Calculated properties

Q: What does r²SCAN-L give for CaAg6Sb2 [P4/mmm, No. 123]?
A: The average DOS within approximately ±0.2 eV of the Fermi level is 0.328 states/eV per atom.

Task: estimate the r²SCAN result for CoPdSi4 [P4/mmm, No. 123] (remark: without LO-TO splitting).
Answer: highest phonon wavenumber at q = 0 (without LO–TO splitting) 397 cm-1

Task: estimate the LDA result for SnCd3Se4 [I4/mmm, No. 139] (same cell size and shape as SnGe3Se4).
Answer: average DOS within approximately ±0.2 eV of the Fermi level 0.170 states/eV per atom

Q: What does vdW-DF-cx give for Cr6GaP [Pm-3, No. 200]?
A: The mean atomic volume is 11.4 Å^3/atom.

Task: estimate the r²SCAN result for Cr2TaHfC4 [P2/m, No. 10] (remark: not the ground state).
Answer: compression modulus 254 GPa

Q: What does HSE03 give for Ni2Se [Cmcm, No. 63]?
A: The average DOS within approximately ±0.2 eV of the Fermi level is 0.600 states/eV per atom.

Task: estimate the SCAN result for ZrTi2W [P4/mmm, No. 123].
Answer: formation energy 0.04 eV per atom

Task: estimate the r²SCAN+D3(BJ) result for Hf2Zr2NbS10 [P3m1, No. 156] (at a pressure of 0.5 GPa).
Answer: relative change in volume ΔV/V_0 -1.437 %

Task: estimate the HISS result for Gd4PtHg2Ga [Pmmm] (-2.25% uniaxial strain along [010], other dimensions held).
Answer: magnetic moment 3.66 μB/atom

Q: What does HSEsol give for L12 TiPd3 [Pm-3m, No. 221]?
A: The calculated electronic band gap is 0.00 eV.

Q: What does HSEsol give for LaSb2 [P4/nmm, No. 129]?
A: The mean atomic volume is 29.3 Å^3/atom.

Q: What does MACE-MPA-0 (machine-learned potential) give for Zr6MoCu [Pmmm, No. 47]?
A: The G_VRH is 35.57 GPa, the Hill Young's modulus E_H is 95.63 GPa, the ν (Hill average) is 0.344, the isotropic aggregate V_P is 4.595 km s⁻¹, the polycrystalline transverse sound velocity is 2.238 km s⁻¹ and the elastic Debye temperature θ_D is 272.8 K.

Q: What does EAM (force field) give for CoNiPt2 [Pmmm, No. 47] (ordered, space group Pmmm, 50% unlike pairs)?
A: The energy relative to the Pmmm ordering with 17% unlike pairs is 0.271 meV atom⁻¹.

Task: estimate the GGA-PBEsol result for TiCoGe [P-62m, No. 189] (+0.8% [0001] uniaxial strain).
Answer: strain averaged over the two transverse directions -0.281 %

Task: estimate the GGA-PBEsol result for Tl2AlF6 [C2/m, No. 12].
Answer: average Tl-site bond length (5 nearest neighbors) 2.503 Å

Q: What does SOGGA give for CrV2WN4 [P-6m2, No. 187] (uniaxially strained by +3% along [0001], zero transverse strain)?
A: The average DOS within approximately ±0.2 eV of the Fermi level is 0.548 states/eV per atom, the strain energy E_s is 20.34 meV atom⁻¹ and the uniaxial stress (tension positive) is 24.79 GPa.